Computed values

A (11-20)-oriented surface of Bh CoPt (film thickness 6.7 Å) was studied in PBEsol, where its work function equals 5.0 eV.
In2Ga3PAs4 (R3m) was studied in HSE06+D3(BJ), where its calculated band gap equals 0.8 eV.
Within PET-OMat-S (machine-learned potential), a (110)-oriented surface of VPtNi (Imm2, orthorhombic) (film thickness 10.8 Å) is found to have a surface energy of 2.0 J/m2.
Within LDA, a (001)-oriented surface of B20 CoSi (P213, cubic) (film thickness 11.0 Å) is found to have a work function of 4.8 eV. As measured, CoSi (P213) has a work function of 4.87 eV (polycrystal).
Within PET-OMat-S (machine-learned potential), Mo4AlCrN6 (R3, rhombohedral) is found to have an elastic Debye temperature of 709.6 K.
Within PBE, a sheet of In4Al3GaSe4Te4 is found to have a formation energy of -0.4 eV/atom.
Within PBE, a (010)-oriented surface of TaWO4 (Cmmm, orthorhombic) (film thickness 10.6 Å) is found to have a surface energy of 1.4 J/m2.
HfGeW2O10 (Pmm2, orthorhombic) was studied in rVV10 (remark: doubtful: the gap is so narrow that the bands may be inverted), where its hole mass (harmonic mean over directions) equals 2.708 m_e.
Within PET-OMat-S (machine-learned potential), Ga_{Hg} in HgZn2SeTe2 (Cm, monoclinic) (1 in every 4, with +4.5% equibiaxial strain parallel to (10-10) in the ordered crystal's frame) is found to have a substitution energy of -0.2 eV.
A (001)-oriented surface of Nb4AlTe8 (F-43m, cubic) (film thickness 5.6 Å) was studied in PBE, where its mean distance to the nearest neighbour equals 2.732 Å, its distance between the film's outermost nuclei equals 3.769 Å and its shortest distance between two atoms equals 2.684 Å.
A (110)-oriented surface of chalcopyrite AgGaSe2 (I-42d, tetragonal) (film thickness 8.4 Å) was studied in LDA (remark: doubtful: it includes the strain energy of another functional's geometry), where its surface energy equals 0.4 J/m2.
Within PBEsol, Re_{Mo} in WMoS3Se (P3m1, trigonal) (1 out of 4) (remark: doubtful) is found to have a calculated widest gap near the Fermi level of 0.379 eV.
Within PBE+D3(BJ), a sheet of BiSb3Se2Te4 (Pm, monoclinic) (thickness 1 layer) is found to have a mean distance to the nearest neighbour of 2.942 Å, a height between the outermost atoms of 7.354 Å, a lattice constant a of 4.183 Å and a lattice constant b of 7.260 Å.
In2Al5Ga3Sb10 (Pm, monoclinic) was studied in PBEsol, where its energy of mixing from InGa4Sb5 and InAl4Sb5 in the R3m structure equals 2.889 meV/atom.
Within PBEsol, BaHgO2 (R-3m, rhombohedral) is found to have a calculated widest gap near the Fermi level of 2.478 eV and a calculated gap between filled and empty levels of 2.478 eV.
Within rigid-ion Morse (force field), rock salt ZnO is found to have a highest zone-centre vibration of the computed cell of 678.0 cm⁻¹.